DFT results

At the MEAM (force field) level, tetragonal Mn5FeCo4 (P4/mmm) shows a lowest ω_opt(Γ) (< 0 if imaginary) of 78.85 1/cm.
According to DFT (PBEsol), tetragonal Hf3NiRh2 (P4/mmm) has a theoretical density of 13.49 g cm⁻³, an avg. NN distance rNN of 2.757 angstrom, a unit-cell parameter a of 3.197 angstrom, a unit-cell parameter c of 9.633 angstrom and an avg. NN distance at the Ni site (8 neighbors) of 2.740 angstrom.
According to HSE06 hybrid DFT, KScBi2O6 (R3) (R3 order with 50% unlike pairs) has a total energy with respect to the R3 configuration with 100% unlike-atom pairs of -6.353 meV atom⁻¹.
At the TASK level, tetragonal Mn2IrCo2PdGa2 (P-4m2) (at 4 GPa) shows a total magnetic moment per atom of 1.24 μB/atom.
At the DFT (PBEsol) level, Y2FeAl4Ge2 (I4/mmm) shows an atomic volume of 18.1 Å^3/atom.
At the HSE06 hybrid DFT level, Mg5Zn3 (Cmmm) (on the lattice of Mg5Au3) shows an average DOS within approximately ±0.2 eV of the Fermi level of 0.242 states/eV per atom.
According to HSE06 hybrid DFT, monoclinic LaV2O6 (C2/m) (+3% biaxial strain in the (010) plane, other dimensions held) has a largest on-site spin moment of 0.577 μB.
According to OFR2, tetragonal Nb7Cr (I4/mmm) has an average DOS within approximately ±0.2 eV of the Fermi level of 1.344 states/eV per atom.